Calculated properties

Q: What does PET-OMat-S (machine-learned potential) give for Pd4Co4Si3Ge in I4mm, no. 107?
A: The bulk modulus is 172 GPa.

Q: What does PBEsol give for Ag5Pt2 in I4/mmm, no. 139 (on the lattice of Ag5Cu2)?
A: The bulk modulus is 214 GPa.